DFT results

r2SCAN+rVV10 run on GdAg8Hg15ZnB7Se32 (P1) (remark: the magnetic order is undecided) finished: net magnetic moment μ = 0.11 μB per atom
r2SCAN run on rhombohedral Br2 S1 Zn1 (R3m, No. 160) finished: net magnetic moment μ = 0.00 μB per atom
r2SCAN run on tetragonal Fe1 Hg2 Ti2 (I4/mmm, No. 139) finished: net magnetic moment μ = 0.00 μB per atom
r2SCAN run on C40 NbSi2 (P6222) finished: net magnetic moment μ = 0.00 μB per atom
r2SCANh run on Rb4La4Ta7ReO28 (Cm) finished: net magnetic moment μ = 0.00 μB per atom
r2SCAN run on AgSnF5 (C2/c) finished: net magnetic moment μ = 0.00 μB per atom
r2SCAN+rVV10 run on hexagonal actinium iodide (P-6, No. 174) finished: net magnetic moment μ = 0.00 μB per atom
r2SCAN run on alpha-calcium nitride finished: net magnetic moment μ = 0.00 μB per atom
r2SCAN run on FrLaF4 (Pnma) finished: net magnetic moment μ = 0.00 μB per atom
r2SCAN+rVV10 run on orthorhombic Ba6 F26 Mg7 (Immm, No. 71) finished: net magnetic moment μ = 0.00 μB per atom
r2SCAN+rVV10 run on orthorhombic Ba1 Se1 Sn2 Y2 (Pmmn, No. 59) finished: net magnetic moment μ = 0.00 μB per atom
r2SCANh run on triclinic Bi2 O48 Sn17 Ti5 (P1, No. 1) finished: net magnetic moment μ = 0.00 μB per atom